| formula | symmetry | theory | bulk modulus [GPa] |
|---|---|---|---|
| V7Tc7Ni3Al4B14 | Amm2, #38 | r²SCAN | 263 |
| Ag2TaXeF11 | P1, #1 | r2SCAN+rVV10 | 17 |
| Zr3Mn3GaSn4 | P63/mmc | r²SCAN | 99 |
| monoclinic Cu2GeS3 | - | r²SCAN | 82 |